We ran ωB97X-D3(BJ) on gaseous SiH2(NHMe2)⁺ (doublet, cation of: (dimethylamine)dihydridosilicon) and found that its zero-point energy is 3.075 eV.
We ran ωB97X-D3(BJ) on gaseous SiH2Me⁻ (singlet, anion of: dihydrido(methyl)silicon) and found that its zero-point energy is 1.355 eV, its lowest harmonic wavenumber is 205 cm-1 and its highest harmonic wavenumber is 3081 cm-1.
When gaseous Zn(GeH3)Cl⁺ (doublet, cation of: chloro(germyl)zinc) is calculated with ωB97X-D3(BJ), the zero-point energy is 0.633 eV, the lowest harmonic wavenumber is 41 cm-1 and the highest harmonic wavenumber is 2262 cm-1.
When gaseous CuEt⁻ (doublet, anion of: ethylcopper) is calculated with ωB97X-D3(BJ), the zero-point energy is 1.708 eV, the lowest harmonic wavenumber is 186 cm-1 and the highest harmonic wavenumber is 3078 cm-1.
When gaseous Ru(MeCp)2 (name: bis(methylcyclopentadienyl)ruthenium) is calculated with ωB97X-D3(BJ), the zero-point energy is 6.183 eV.
When gaseous ZrCl3(NHtBu) (name: (tert-butylamido)trichlorozirconium) is calculated with ωB97X-D3(BJ), the zero-point energy is 3.871 eV.
When gaseous SrH⁺ (singlet, cation of: strontium monohydride) is calculated with ωB97X-D3(BJ), the zero-point energy is 0.089 eV and the harmonic wavenumber is 1442 cm-1.
We ran ωB97X-D3(BJ) on gaseous GeMeI3⁻ (doublet, anion of: triiodo(methyl)germane) and found that its zero-point energy is 1.047 eV, its lowest harmonic wavenumber is 12 cm-1 and its highest harmonic wavenumber is 3172 cm-1.
When gaseous YOBr (name: bromooxoyttrium) is calculated with ωB97X-D3(BJ), the zero-point energy is 0.078 eV.
We ran ωB97X-D3(BJ) on gaseous Si(O)Me⁻ (singlet, anion of: methyloxosilicon) and found that its zero-point energy is 1.019 eV and its highest harmonic wavenumber is 3087 cm-1.
When gaseous TeBr(NH2) (name: amidobromotellurium) is calculated with ωB97X-D3(BJ), the zero-point energy is 0.737 eV, the lowest harmonic wavenumber is 155 cm-1 and the highest harmonic wavenumber is 3681 cm-1.
When gaseous Ir(acac)3⁻ (doublet, anion of: tris(acetylacetonato)iridium) is calculated with ωB97X-D3(BJ) (remark: the ion is at best metastable), the zero-point energy is 9.233 eV.